[r2SCAN+rVV10] GaN(0001) surface with three F atoms per four surface Ga atoms, surface F atom (bonded to 2 Ga; 0.5 Å below the surface's top heavy atom; one of 6 alike) (remark: the slab has an unscreened polarization field): length of the shortest fluorine–gallium bond = 1.95 Å, largest bond length d(F–Ga) = 2.18 Å